Compound	Symmetry	System	Method	Result
V5Si3	I4/mcm	(111) surface	r2SCAN meta-GGA	work function 4.40 eV
Pd4GaSn	Pnma	-	r2SCAN meta-GGA	formation energy -0.57 eV per atom
Sb4Se3	Pnma	-	HSE06+D3	calculated least direct gap 1.27 eV; density 5.92 g/cm³; energy above competing phases 124 meV/atom
SrHfSiO5	C2/c, No. 15	-	HSE06 hybrid DFT	calculated band gap 6.52 eV
KSi2N3	Cmc2_1, No. 36	-	HSE06 hybrid DFT	calculated band gap 5.06 eV
HfTeSe	P3m1	-	r²SCAN+rVV10	spin polarisation of the current, negative for the minority spin 0.00 %; root-mean-square Fermi velocity 2.26 10⁵ m/s; lowest plasma frequency of any direction 0.12 eV; plasma frequency along a 0.36 eV; plasma frequency along b 0.36 eV; plasma frequency along c 0.12 eV
perovskite SmCrO3	-	-	r²SCAN+U	shear modulus 102 GPa; Young's modulus 261 GPa
Ag2TiO3	C2/c, No. 15	-	HSEsol	calculated band gap 2.66 eV
BaMg5Ga3	Cmcm, No. 63	-	r2SCAN meta-GGA	magnetic moment 0.00 μB per atom
Sr5Bi2O2	C2/m, No. 12	-	HSE06 hybrid DFT	magnetic moment 0.00 μB per atom
Ca3Ru2O9	P-1, No. 2	-	r2SCAN meta-GGA	formation energy -1.99 eV per atom
AcGaO3	Pm-3m, No. 221	-	G₀W₀@r²SCAN, with spin-orbit coupling where it matters, at 300 K	density-of-states mass of the holes by G0W0 5.78 mₑ
Mn4N3	I4/mmm, No. 139	-	r2SCAN meta-GGA	formation energy -0.56 eV per atom
Ag2MgSiTe4	I-4	-	r²SCANh	calculated band gap 1.88 eV
RuSi2	Cmce	-	Boltzmann equation in r²SCAN	share of the lattice thermal conductivity that is tunnelling between modes at 300 K by the Boltzmann equation in r2SCAN 2.38 %; ratio of the lattice thermal conductivity in r2SCAN at 300 K in the best direction to that in the worst 1.14; lattice thermal conductivity in r2SCAN at 300 K in the worst direction 18.79 W/(m K); mean width of the phonons, as a share of their frequency, in r2SCAN at 300 K 0.4 %; mean lattice thermal conductivity at 300 K by the Boltzmann equation in r2SCAN 19.93 W/(m K)
KCa3Pd8	R3m, No. 160	-	DFT (PBEsol)	phonon-limited resistivity at 300 K along the best direction 18.91 μΩ cm; ratio of the highest to the lowest resistivity by direction 1.14; phonon-limited resistivity at 77 K by Ziman's formula 3.96 μΩ cm; rise of the phonon-limited resistivity with temperature at 300 K 0.346 % per K; Drude lifetime of the electrons at 300 K 22.9 fs; plasma energy in PBEsol 3.29 eV
YbSe2	I4/mcm, No. 140	-	r2SCAN meta-GGA	density 7.83 g/cm³; energy above competing phases 102 meV/atom; cohesive energy 3.87 eV/atom
CaTeO3	P21	-	r²SCAN with the gap of HSE06, with independent particles	film's extinction coefficient k at 532 nm 0.00; film's refractive index n at 532 nm 1.86
mitrofanovite Pt3Te4	R-3m	-	the Boltzmann equation for a metal (on r²SCAN's electron-phonon coupling, with PBEsol's spin-orbit correction)	mean free path of electrons at 300 K in r2SCAN, with any correction for spin-orbit coupling 10.1 nm; phonon-limited resistivity at 300 K in r2SCAN, with any correction for spin-orbit coupling 23.39 μΩ cm; resistivity at 300 K of a square wire 8 nm wide in r2SCAN, with any correction for spin-orbit coupling 35.6 μΩ cm; Drude lifetime of the electrons at 300 K 14.8 fs; ratio of the highest to the lowest resistivity by direction in r2SCAN, with any correction for spin-orbit coupling 3.73; phonon-limited resistivity at 300 K along the best direction in r2SCAN, with any correction for spin-orbit coupling 17.68 μΩ cm
orthorhombic MgGeN2	Pna2_1, No. 33	temperature: 300, mass of: Ge, mass: 118.7	Boltzmann equation in the hybrid HSE06, with Ge's mass set to 118.7	mean lattice thermal conductivity at 300 K by the Boltzmann equation in HSE06, with one element's mass changed 58.46 W/(m K); lattice thermal conductivity in its best direction at 300 K by the Boltzmann equation in HSE06, with one element's mass changed 61.21 W/(m K); lattice thermal conductivity in its worst direction at 300 K by the Boltzmann equation in HSE06, with one element's mass changed 55.89 W/(m K); ratio of the best direction's lattice thermal conductivity to the worst's at 300 K by the Boltzmann equation in HSE06, with one element's mass changed 1.10; mean lattice thermal conductivity with one isotope of each element at 300 K by the Boltzmann equation in HSE06, with one element's mass changed 65.90 W/(m K); mean width of the phonons, as a share of their frequency, at 300 K by the Boltzmann equation in HSE06, with one element's mass changed 0.41 %
chalcopyrite AgGaSe2	I-42d, No. 122	-	r²SCAN with independent particles and HSE06's gap, where absorption reaches 1 per μm	photon energy at which absorption reaches 1 per μm 1.53 eV
Ga3SiCN3	P3m1, No. 156	no spin	HSE06+D3	calculated band gap 2.99 eV
ordered Hg0.5Cd0.5Se	P-4m2, No. 115	-	r²SCAN+rVV10	formation energy -0.47 eV per atom
MnZrO3	R3c, No. 161	-	an independent-particle absorption spectrum (r²SCAN, shifted to HSE06's gap)	calculated height of the onset of absorption above the band gap 0.02 eV; birefringence at 589 nm 0.053; refractive index at 589 nm 2.10